the gas-phase dissociative electron attachment e⁻ + Al(NH2)2 → Al(NH2) + NH2⁻; ωB97M-V//ωB97X-D3(BJ) (remark: not checked against measurements); thermochemical threshold at 0 K: 1.80 eV
electron-impact ion-pair formation from gas-phase FeOCl2 giving FeCl2⁺ and O⁻; PBE0-D3(BJ)//ωB97X-D3(BJ) (remark: not checked against measurements); thermochemical threshold at 0 K: 10.81 eV
gas-phase DI process e⁻ + Ti(GeH3)Cl3 → 2e⁻ + TiCl3⁺ + GeH3; B2GP-PLYP-D3(BJ)//ωB97X-D3(BJ) (remark: not checked against measurements); thermochemical threshold at 0 K: 10.64 eV
the gas-phase dissociative electron attachment e⁻ + Nb(NtBu)F → Nb(NtBu) + F⁻; B2GP-PLYP-D3(BJ)//ωB97X-D3(BJ) (remark: not checked against measurements); thermochemical threshold at 0 K: 2.68 eV